{"compound": "KLuSn2O6", "space_group": "Amm2", "system": "at 1.5 GPa", "method": "r2SCAN", "lattice parameter a [Å]": 8.058, "length of lattice vector b [Å]": 5.642, "length of lattice vector c [Å]": 5.771, "volumetric mass density [g/cm³]": 6.931, "nearest-neighbor distance averaged over all atoms [Å]": 2.116, "K-site bond length averaged over the 20 nearest neighbours [Å]": 3.191}
{"compound": "LaGaAl2Sb4", "space_group": "Cm", "method": "r2SCAN", "La-site bond length averaged over the 4 nearest neighbours [Å]": 3.114}